Computed values

With scalar-relativistic Hartree-Fock, we obtain for a pair of neutral Mg and Sb atoms in vacuum (lowest electronic state found, relative to the separate atoms) (remark: not checked against measurements) an energy relative to the separated atoms at R = 0.6 Å of 684.4 eV, an energy relative to the separated atoms at R = 0.7 Å of 428.7 eV, an energy relative to the separated atoms at R = 0.8 Å of 272.6 eV, an energy relative to the separated atoms at R = 0.9 Å of 170.3 eV, an energy relative to the separated atoms at R = 1 Å of 108.4 eV and an energy relative to the separated atoms at R = 1.1 Å of 71.28 eV. Calculations on an isolated pair of neutral Tc and Au atoms (lowest electronic state found, relative to the separate atoms) with scalar-relativistic r²SCAN (remark: not checked against measurements; r2SCAN's free Tc atom has a configuration that isn't the lowest in CCSD(T)) yield an energy relative to the separated atoms at R = 1.8 Å of 5.156 eV, an energy relative to the separated atoms at R = 2 Å of 0.091 eV and an energy relative to the separated atoms at R = 2.2 Å of -2.048 eV. Calculations on a pair of neutral Li and Cs atoms in vacuum (lowest electronic state found, relative to the separate atoms) with scalar-relativistic PBE0 (remark: not checked against measurements) yield an energy relative to the separated atoms at R = 1.4 Å of 13.39 eV, an energy relative to the separated atoms at R = 1.5 Å of 9.747 eV, an energy relative to the separated atoms at R = 1.6 Å of 7.146 eV, an energy relative to the separated atoms at R = 1.8 Å of 3.980 eV, an energy relative to the separated atoms at R = 2 Å of 2.339 eV and an energy relative to the separated atoms at R = 2.2 Å of 1.396 eV. With scalar-relativistic Hartree-Fock, we obtain for a pair of neutral H and Rh atoms in vacuum (lowest electronic state found, relative to the separate atoms) (remark: not checked against measurements) an energy relative to the separated atoms at R = 0.25 Å of 593.9 eV, an energy relative to the separated atoms at R = 0.3 Å of 409.1 eV, an energy relative to the separated atoms at R = 0.35 Å of 288.9 eV, an energy relative to the separated atoms at R = 0.4 Å of 206.2 eV, an energy relative to the separated atoms at R = 0.45 Å of 148.4 eV and an energy relative to the separated atoms at R = 0.5 Å of 107.7 eV. Calculations on an isolated pair of neutral F and S atoms (lowest electronic state found, relative to the separate atoms) with scalar-relativistic CCSD(T) (remark: not checked against measurements) yield an energy relative to the separated atoms at R = 0.35 Å of 952.3 eV, an energy relative to the separated atoms at R = 0.4 Å of 683.5 eV, an energy relative to the separated atoms at R = 0.45 Å of 509.8 eV, an energy relative to the separated atoms at R = 0.5 Å of 392.9 eV, an energy relative to the separated atoms at R = 0.6 Å of 238.1 eV and an energy relative to the separated atoms at R = 0.7 Å of 132.5 eV. With scalar-relativistic CCSD(T), we obtain for a pair of neutral H and Ga atoms in vacuum (lowest electronic state found, relative to the separate atoms) (remark: not checked against measurements) an energy relative to the separated atoms at R = 0.6 Å of 39.83 eV, an energy relative to the separated atoms at R = 0.7 Å of 23.78 eV, an energy relative to the separated atoms at R = 0.8 Å of 13.84 eV, an energy relative to the separated atoms at R = 0.9 Å of 7.486 eV, an energy relative to the separated atoms at R = 1 Å of 3.393 eV and an energy relative to the separated atoms at R = 1.1 Å of 0.770 eV. Calculations on a pair of neutral H and N atoms in vacuum (lowest electronic state found, relative to the separate atoms) with scalar-relativistic r²SCAN (remark: not checked against measurements) yield an energy relative to the separated atoms at R = 0.6 Å of 7.458 eV, an energy relative to the separated atoms at R = 0.7 Å of 1.270 eV, an energy relative to the separated atoms at R = 0.8 Å of -1.783 eV and an energy relative to the separated atoms at R = 0.9 Å of -3.157 eV. Calculations on a pair of neutral Mg and Si atoms in vacuum (lowest electronic state found, relative to the separate atoms) with scalar-relativistic MP2 (remark: not checked against measurements) yield an energy relative to the separated atoms at R = 1.4 Å of 12.95 eV, an energy relative to the separated atoms at R = 1.5 Å of 9.519 eV, an energy relative to the separated atoms at R = 1.6 Å of 6.664 eV, an energy relative to the separated atoms at R = 1.8 Å of 2.736 eV, an energy relative to the separated atoms at R = 2 Å of 0.629 eV and an energy relative to the separated atoms at R = 2.2 Å of -0.375 eV. With scalar-relativistic LDA, we obtain for an isolated pair of neutral Si and Br atoms (lowest electronic state found, relative to the separate atoms) (remark: not checked against measurements) an energy relative to the separated atoms at R = 1.8 Å of -2.422 eV and an energy relative to the separated atoms at R = 2 Å of -4.226 eV. With scalar-relativistic CCSD(T), we obtain for a pair of neutral C and Ni atoms in vacuum (lowest electronic state found, relative to the separate atoms) (remark: not checked against measurements) an energy relative to the separated atoms at R = 0.1 Å of 11827.4 eV, an energy relative to the separated atoms at R = 0.125 Å of 8221.7 eV, an energy relative to the separated atoms at R = 0.15 Å of 5965.6 eV, an energy relative to the separated atoms at R = 0.2 Å of 3389.3 eV, an energy relative to the separated atoms at R = 0.25 Å of 2080.4 eV and an energy relative to the separated atoms at R = 0.3 Å of 1364.7 eV. Calculations on a pair of neutral Kr and La atoms in vacuum (lowest electronic state found, relative to the separate atoms) with scalar-relativistic PBE0 (remark: not checked against measurements) yield an energy relative to the separated atoms at R = 1.4 Å of 61.37 eV, an energy relative to the separated atoms at R = 1.5 Å of 43.45 eV, an energy relative to the separated atoms at R = 1.6 Å of 30.93 eV, an energy relative to the separated atoms at R = 1.8 Å of 15.63 eV, an energy relative to the separated atoms at R = 2 Å of 7.925 eV and an energy relative to the separated atoms at R = 2.2 Å of 4.008 eV. Calculations on a pair of neutral Rb and Cd atoms in vacuum (lowest electronic state found, relative to the separate atoms) with scalar-relativistic ωB97M-V (remark: not checked against measurements) yield an energy relative to the separated atoms at R = 0.3 Å of 10575.7 eV, an energy relative to the separated atoms at R = 0.35 Å of 7202.0 eV, an energy relative to the separated atoms at R = 0.4 Å of 5094.2 eV, an energy relative to the separated atoms at R = 0.45 Å of 3585.6 eV, an energy relative to the separated atoms at R = 0.5 Å of 2597.5 eV and an energy relative to the separated atoms at R = 0.6 Å of 1479.4 eV.